First-principles data

vdW-DF-cx predicts that the (010) surface of Hf3PTe3 (P21/m) (7.6 Å film) (remark: doubtful) has a workfunction of 4.04 eV.

HSE06+D3(BJ) predicts that neutral Li at an interstitial site (Li_i) in hafnium zirconium niobium sulfide Hf2ZrNb2S10 (P3m1, No. 156) (45-site supercell) has an average DOS within approximately ±0.4 eV of the Fermi level of 0.317 states/eV per atom.

HSE12s predicts that a neutral O vacancy (VO) (next to 2 Rh and 1 Te) in Rh2MnTeO8 (P2/m, No. 10) (24-site supercell) has a total magnetic moment per cell of 6 μ_B and a largest on-site spin moment of 2.951 μ_B.

GGA-PBEsol gives the (110) surface of Cs3Au2Br (P4/mmm) (11.9 Å film) a valence band maximum below the vacuum level of 3.83 eV.

HSE predicts that a neutral Ni vacancy (next to 2 Co, 3 Ni and 6 Si) in Co3Ni3Si4 (Pmm2) (30-atom cell) has an average DOS within approximately ±0.4 eV of the Fermi level of 0.257 states/eV per atom, a degree of spin polarisation around EF of -1.38 %, a total magnetic moment per cell of 12.08 μ_B and a largest on-site spin moment of 1.893 μ_B.

PET-OMat-S (machine-learned potential) predicts that the manganese niobium germanide Mn2NbGe (Ama2, No. 40) has a formation energy of -0.13 eV per atom.

r²SCAN gives the (100) facet of AlCu2BS4 (I-4, No. 82) (5.1 Å thick) (remark: doubtful: the cells may differ in a second way, such as a distortion that only some of them made, so their differences needn't come from the stated change) a CBM depth below vacuum of 4.11 eV.

r²SCAN predicts that tavorite FeLiSO4F has a lattice parameter along the a axis of 5.155 Å, a b-axis lattice constant of 5.482 Å and a unit-cell edge length c of 7.211 Å.